compound & space group & method & remark & energy of mixing ΔE$_{mix}$ (reference states: BiRuO$_3$ and TiRuO$_3$, both in space group R3c) [meV/atom] \\
\hline
TiBiRu2O6 & R3 & rev-vdW-DF2+U & doubtful: it includes the strain energy of another functional's geometry & 93.23 \\